Calculated properties

Ba2SiO4 [Fddd] was studied in DFT-r2SCAN, where its lowest optical phonon frequency at Γ (imaginary shown as negative) equals 31.61 1/cm. hexagonal MoP (molybdenum phosphide) [P6̄m2, no. 187] was studied in vdW-DF-cx, where its lowest optical phonon frequency at Γ (imaginary shown as negative) equals 409.9 1/cm. orthorhombic Al₃SnCu₂ [Fmm2, no. 42] was studied in DFT-r2SCAN, where its volume per atom equals 15.8 Å³ per atom. BeMn3Te4 [P3m1] was studied in AM05 (remark: not the ground state), where its density of states N(E) averaged over approximately EF ± 0.2 eV equals 0.570 states/eV per atom, its DOS spin polarization near EF equals -86.24 % and its largest local magnetic moment (spin contribution) equals 4.305 μ_B.